{"formula": "SrCr2C2", "sg": "I4/mmm", "xc": "WC", "density of electronic states g(E) within roughly 0.2 eV on either side of the Fermi level [states/eV per atom]": 0.949, "maximum local spin moment [μB]": 0.000}
{"formula": "MnPd2Pb", "sg": "Fm-3m, No. 225", "case": "ε_biax = +1.2% in the (001) plane", "xc": "r²SCAN+SOC", "density of electronic states g(E) within roughly 0.2 eV on either side of the Fermi level [states/eV per atom]": 0.446, "maximum local spin moment [μB]": 4.233, "largest absolute orbital contribution to an atom's magnetic moment [μB]": 0.008}
{"formula": "InS", "sg": "Fm-3m", "xc": "optB88-vdW", "density of electronic states g(E) within roughly 0.2 eV on either side of the Fermi level [states/eV per atom]": 0.514, "average band velocity magnitude at EF [10⁵ m/s]": 7.410, "relative energy vs. the R-3m polymorph [meV/atom]": 61.90}
{"formula": "TiVMo6", "sg": "P4/mmm, No. 123", "xc": "DFT (r2SCAN)", "density of electronic states g(E) within roughly 0.2 eV on either side of the Fermi level [states/eV per atom]": 0.560}
{"formula": "Rh3Si", "sg": "I4/mcm, No. 140", "xc": "DFT (LDA)", "density of electronic states g(E) within roughly 0.2 eV on either side of the Fermi level [states/eV per atom]": 0.826}
{"formula": "orthorhombic tungsten phosphide", "xc": "hybrid DFT (HSE06)", "density of electronic states g(E) within roughly 0.2 eV on either side of the Fermi level [states/eV per atom]": 0.286}
{"formula": "HfGaZn", "sg": "Imma, No. 74", "xc": "WC", "density of electronic states g(E) within roughly 0.2 eV on either side of the Fermi level [states/eV per atom]": 0.568}
{"formula": "La2Ge2Se", "sg": "R-3m, No. 166", "case": "strained +2.25% in shear between [0001] and [11-20]", "xc": "DFT (LDA)", "density of electronic states g(E) within roughly 0.2 eV on either side of the Fermi level [states/eV per atom]": 0.385, "total energy per atom referenced to zero strain [meV/atom]": 2.092, "shear stress σs [GPa]": 1.211}
{"formula": "Hf3SnH", "sg": "Pm-3m, No. 221", "xc": "BEEF-vdW", "density of electronic states g(E) within roughly 0.2 eV on either side of the Fermi level [states/eV per atom]": 0.902, "Hill shear modulus [GPa]": 37.23, "VRH-averaged elastic modulus E [GPa]": 101.4, "elastic constant C11 [GPa]": 135.6, "elastic constant C12 [GPa]": 114.9, "elastic constant C44 [GPa]": 80.97}
{"formula": "LaRh3Al2", "sg": "P6/mmm", "xc": "HSE12s+SOC", "density of electronic states g(E) within roughly 0.2 eV on either side of the Fermi level [states/eV per atom]": 0.443}
{"formula": "CuAl2-type iron digermanide", "case": "uniaxial ε_[001] = -2.4%, ε⊥ = 0", "experiment": "unstrained FeGe2 (I4/mcm): ordered moment = 1 μB (for Fe, 4.2 K, approximate)", "xc": "TM", "density of electronic states g(E) within roughly 0.2 eV on either side of the Fermi level [states/eV per atom]": 0.384, "spin polarisation of the electronic states near the Fermi level [%]": -4.90, "maximum local spin moment [μB]": 1.427}
{"formula": "HfNbBN", "sg": "R3m, No. 160", "case": "in the unit cell of HfNbCN", "xc": "HSE12", "density of electronic states g(E) within roughly 0.2 eV on either side of the Fermi level [states/eV per atom]": 0.264, "average band velocity magnitude at EF [10⁵ m/s]": 7.612}